Computed values

Calculations on GaInTe3 (P21/m, monoclinic) with r2SCAN+D3(BJ) (remark: without LO-TO splitting) yield a highest Γ-point phonon frequency of 226 cm-1.

With DFT-PBEsol, we obtain for TmBi2Se4Br (P4/mmm) a volume per atom of 28 A^3/atom.

With DFT (LDA), we obtain for PtSnTe6Zr (Cm, monoclinic) a theoretical Eg of 0.0 eV.

Calculations on Y5Ag (P4/mmm) with DFT-PBEsol yield a volume per atom of 28 A^3/atom.

Calculations on AgAuIn (P4/nmm, tetragonal) with PET-OMat-S (machine-learned potential) yield a lowest optical phonon frequency at Γ (imaginary shown as negative) of 31.60 cm-1.

With DFT-HSE06, we obtain for MoNbSi6Ti (P2, monoclinic) a theoretical Eg of 0.0 eV.

Calculations on Al2InN4Sc (C2/m, monoclinic) (+2% biaxial strain in the (001) plane) with DFT-HSE06 yield a theoretical Eg of 3.1 eV.

With SCAN, we obtain for LiNbO3-type MgTiO3 (R3c) (-1% uniaxial strain along [0001]) an energy relative to the unstrained structure of 0.834 meV atom⁻¹ and a uniaxial stress σ (positive in tension) of -2.563 GPa.

With DFT-r2SCAN, we obtain for MoP (P-6m2) (-1% biaxial strain in the (11-20) plane) a lattice strain perpendicular to the (11-20) planes of 0.802 %.

With DFT-PBEsol, we obtain for Al3As2P (P63mc, hexagonal) (-1% uniaxial strain along [1-100]) an energy relative to the unstrained structure of 0.786 meV atom⁻¹ and a uniaxial stress σ (positive in tension) of -1.104 GPa.

With DFT-PBEsol, we obtain for CoLuSi (P4/nmm, tetragonal) a lowest optical phonon frequency at Γ (imaginary shown as negative) of 100.5 cm-1.

With DFT-PBEsol, we obtain for BaBeGeO4 (Cm, monoclinic) a lowest optical phonon frequency at Γ (imaginary shown as negative) of -47.58 cm-1.

With DFT-PBEsol, we obtain for Al4AsInP4 (R3m, rhombohedral) (+2% uniaxial strain along [1-100], other dimensions held) a static εr of 11.

Calculations on KNaRbSb (F-43m, cubic) with DFT-PBEsol yield a lowest optical phonon frequency at Γ (imaginary shown as negative) of 64.70 cm-1 and a signed birefringence (nε − nω) of 0.000.

Calculations on AsPtY (P-6m2, hexagonal) with vdW-DF2 yield a lowest optical phonon frequency at Γ (imaginary shown as negative) of -60.45 cm-1.

Calculations on CdCu2O4 (I41/amd, tetragonal) with DFT-PBEsol yield a conduction-band effective mass of 1.33 m_0.

Calculations on AuSSb (Pmn21, orthorhombic) with DFT-PBEsol yield a DOS within ~0.2 eV of EF of 0.218 states/eV per atom.

With DFT-r2SCAN, we obtain for Si5Sn (Imm2, orthorhombic) (remark: without LO-TO splitting) a highest Γ-point phonon frequency of 502 cm-1.

With DFT-r2SCAN, we obtain for CNSi2Zr4 (P-3m1, trigonal) (remark: without LO-TO splitting) a highest Γ-point phonon frequency of 554 cm-1.

Calculations on GeSn7 (Cm, monoclinic) (at 6 GPa) with DFT-HSE06 yield a volume per atom of 30 A^3/atom.

Calculations on AsCl6MgRb (P312, trigonal) with PET-OMat-S (machine-learned potential) yield a volume per atom of 31 A^3/atom.

With AM05, we obtain for LiAgSc2S4 (I-4) a conduction-band effective mass of 1.03 m_0.

Calculations on Au2LiNaPb2Te4 (P2, monoclinic) (-1% uniaxial strain along [100]) with DFT-r2SCAN yield a lowest optical phonon frequency at Γ (imaginary shown as negative) of 19.39 cm-1.

Calculations on CuF3 (R-3c) with DFT-r2SCAN yield a volume per atom of 12 A^3/atom.